First-principles data

Ca12As6N [No. 148] by r²SCAN+rVV10 → absolute value of the nuclear quadrupole coupling constant of nitrogen 0.588 MHz, highest-frequency N NQR line 0.441 MHz
Hg2MgTl3F9 [No. 164] by r²SCAN → absolute value of the nuclear quadrupole coupling constant of mercury 15.9 MHz, highest-frequency Hg NQR line 7.94 MHz
IrLiNa2O4 [No. 10] by r²SCAN → absolute value of the nuclear quadrupole coupling constant of iridium 277 MHz, highest-frequency Ir NQR line 144 MHz
IrNiSr6 [No. 12] by r²SCAN+rVV10 → absolute value of the nuclear quadrupole coupling constant of iridium 16.9 MHz, highest-frequency Ir NQR line 8.44 MHz
IrTi3S8 [No. 166] by r²SCAN+rVV10 → absolute value of the nuclear quadrupole coupling constant of iridium 387 MHz, highest-frequency Ir NQR line 194 MHz
Pt4HfCa2Ge3 [No. 115] by r²SCAN → absolute value of the nuclear quadrupole coupling constant of hafnium 361 MHz, highest-frequency Hf NQR line 77.3 MHz
In2AuLa [No. 63] by r²SCAN → absolute value of the nuclear quadrupole coupling constant of gold 84.6 MHz, highest-frequency Au NQR line 43.6 MHz
CuPd6Ni2 [No. 69] by r²SCAN → absolute value of the nuclear quadrupole coupling constant of copper 3.90 MHz, highest-frequency Cu NQR line 2.08 MHz
In2AuCu [No. 38] by r²SCAN → absolute value of the nuclear quadrupole coupling constant of gold 242 MHz, highest-frequency Au NQR line 121 MHz
ZnAuPdMn [No. 119] by r²SCAN → absolute value of the nuclear quadrupole coupling constant of gold 30.5 MHz, highest-frequency Au NQR line 15.3 MHz
CaHf2Pt2 [I4/mmm] by r²SCAN → absolute value of the nuclear quadrupole coupling constant of hafnium 1672 MHz, highest-frequency Hf NQR line 358 MHz, EFG tensor eigenvalue V_zz for Pt -19.8 ×10²¹ V/m², η_Q(Pt) 0.00
PdIrCa [No. 74] by r²SCAN → absolute value of the nuclear quadrupole coupling constant of iridium 295 MHz, highest-frequency Ir NQR line 151 MHz